Compound & Symmetry & Functional & Remark & Highest phonon wavenumber at q = 0 (without LO–TO splitting) [cm-1] \\
\hline
In4AlP4As & No. 119 & DFT (PBEsol) & without LO-TO splitting & 399 \\